Simulation summary

With GGA-PBEsol, we obtain for Ti$_{2}$AlC MAX phase (r2SCAN lattice parameters and atomic positions) a product ρλ of resistivity and mean free path (constant mean free path, along a) of 12.6 ×10⁻¹⁶ Ω m², a product ρλ of resistivity and mean free path (constant mean free path, along c) of 54.7 ×10⁻¹⁶ Ω m² and a product ρλ of resistivity and mean free path (constant mean free path, from the conductivity's mean over directions) of 16.9 ×10⁻¹⁶ Ω m². Calculations on B20 cobalt monosilicide (space group P2$_{1}$3, #198) with r²SCAN (remark: not checked against measurements) yield a product ρλ of resistivity and mean free path (constant mean free path) of 114 ×10⁻¹⁶ Ω m². With LAK, we obtain for LuNiGa (space group Pnma) (r2SCAN structure, axes b < a < c) a product ρλ of resistivity and mean free path (constant mean free path, along a) of 13.5 ×10⁻¹⁶ Ω m², a product ρλ of resistivity and mean free path (constant mean free path, along b) of 11.0 ×10⁻¹⁶ Ω m², a product ρλ of resistivity and mean free path (constant mean free path, along c) of 26.3 ×10⁻¹⁶ Ω m² and a product ρλ of resistivity and mean free path (constant mean free path, from the conductivity's mean over directions) of 14.8 ×10⁻¹⁶ Ω m². With LAK, we obtain for Lu2NiSn6 (space group Cmmm) (r2SCAN structure, axes a < c < b) a product ρλ of resistivity and mean free path (constant mean free path, along a) of 13.5 ×10⁻¹⁶ Ω m², a product ρλ of resistivity and mean free path (constant mean free path, along b) of 43.9 ×10⁻¹⁶ Ω m², a product ρλ of resistivity and mean free path (constant mean free path, along c) of 16.5 ×10⁻¹⁶ Ω m² and a product ρλ of resistivity and mean free path (constant mean free path, from the conductivity's mean over directions) of 19.0 ×10⁻¹⁶ Ω m². Calculations on LiIrAl2 (space group Fm-3m) with RPBE (remark: not checked against measurements) yield a product ρλ of resistivity and mean free path (constant mean free path) of 8.68 ×10⁻¹⁶ Ω m². Calculations on B2 HfRu (space group Pm$\bar{3}$m, #221) (r2SCAN lattice parameters and atomic positions) with r²SCAN yield a product ρλ of resistivity and mean free path (constant mean free path) of 23.1 ×10⁻¹⁶ Ω m². With HSE, we obtain for LaRu$_{3}$B$_{2}$ (space group P6/mmm, #191) (r2SCAN lattice parameters and atomic positions) a product ρλ of resistivity and mean free path (constant mean free path, along a) of 12.2 ×10⁻¹⁶ Ω m², a product ρλ of resistivity and mean free path (constant mean free path, along c) of 8.33 ×10⁻¹⁶ Ω m² and a product ρλ of resistivity and mean free path (constant mean free path, from the conductivity's mean over directions) of 10.6 ×10⁻¹⁶ Ω m². Calculations on Pt$_{5}$Ga$_{3}$ (space group Cmmm, #65) (DFT-r2SCAN optimised structure, c$_{0}$ < a$_{0}$ < b$_{0}$) with LAK (remark: the lattice has imaginary phonons at 295 K in one or more functionals) yield a product ρλ of resistivity and mean free path (constant mean free path, along a) of 10.2 ×10⁻¹⁶ Ω m², a product ρλ of resistivity and mean free path (constant mean free path, along b) of 31.0 ×10⁻¹⁶ Ω m², a product ρλ of resistivity and mean free path (constant mean free path, along c) of 13.3 ×10⁻¹⁶ Ω m² and a product ρλ of resistivity and mean free path (constant mean free path, from the conductivity's mean over directions) of 14.6 ×10⁻¹⁶ Ω m². Calculations on hcp calcium (space group P6$_{3}$/mmc, #194) with r²SCAN (remark: not checked against measurements) yield a product ρλ of resistivity and mean free path (constant mean free path, along a) of 17.9 ×10⁻¹⁶ Ω m², a product ρλ of resistivity and mean free path (constant mean free path, along c) of 14.1 ×10⁻¹⁶ Ω m² and a product ρλ of resistivity and mean free path (constant mean free path, averaged over directions) of 16.4 ×10⁻¹⁶ Ω m². Calculations on Ni$_{3}$Sn (space group P6$_{3}$/mmc, #194) with TASK (remark: not checked against measurements) yield a product ρλ of resistivity and mean free path (constant mean free path, along a) of 19.3 ×10⁻¹⁶ Ω m², a product ρλ of resistivity and mean free path (constant mean free path, along c) of 7.37 ×10⁻¹⁶ Ω m² and a product ρλ of resistivity and mean free path (constant mean free path, averaged over directions) of 12.5 ×10⁻¹⁶ Ω m². Calculations on Li$_{4}$Ba$_{3}$Bi$_{4}$ (space group Immm, #71) (crystal structure from r²SCAN, cell edges a, b, c in order of increasing length) with GGA-PBEsol (remark: without dispersion, so weakly bound layers or chains may lie too far apart) yield a product ρλ of resistivity and mean free path (constant mean free path, along a) of 75.6 ×10⁻¹⁶ Ω m², a product ρλ of resistivity and mean free path (constant mean free path, along b) of 47.1 ×10⁻¹⁶ Ω m², a product ρλ of resistivity and mean free path (constant mean free path, along c) of 217 ×10⁻¹⁶ Ω m² and a product ρλ of resistivity and mean free path (constant mean free path, from the conductivity's mean over directions) of 76.8 ×10⁻¹⁶ Ω m². With r2SCAN + spin-orbit coupling, we obtain for antiperovskite La$_{3}$PbC (r2SCAN lattice parameters and atomic positions) a product ρλ of resistivity and mean free path (constant mean free path) of 25.8 ×10⁻¹⁶ Ω m². With HSE, we obtain for BaAu$_{2}$Sn$_{2}$ (space group P4/nmm, #129) (r2SCAN lattice parameters and atomic positions) a product ρλ of resistivity and mean free path (constant mean free path, along a) of 12.9 ×10⁻¹⁶ Ω m², a product ρλ of resistivity and mean free path (constant mean free path, along c) of 30.9 ×10⁻¹⁶ Ω m² and a product ρλ of resistivity and mean free path (constant mean free path, from the conductivity's mean over directions) of 16.0 ×10⁻¹⁶ Ω m². Calculations on AuCu3-type ScPd$_{3}$ with RPBE (remark: not checked against measurements) yield a product ρλ of resistivity and mean free path (constant mean free path) of 12.4 ×10⁻¹⁶ Ω m². With r²SCAN, we obtain for SrPtAs (space group P6$_{3}$/mmc, #194) (r2SCAN lattice parameters and atomic positions) a product ρλ of resistivity and mean free path (constant mean free path, along a) of 10.7 ×10⁻¹⁶ Ω m², a product ρλ of resistivity and mean free path (constant mean free path, along c) of 86.0 ×10⁻¹⁶ Ω m² and a product ρλ of resistivity and mean free path (constant mean free path, from the conductivity's mean over directions) of 15.1 ×10⁻¹⁶ Ω m². Calculations on LuIr$_{2}$ (space group Fd$\bar{3}$m, #227) (r2SCAN lattice parameters and atomic positions) with GGA-PBEsol yield a product ρλ of resistivity and mean free path (constant mean free path) of 22.2 ×10⁻¹⁶ Ω m².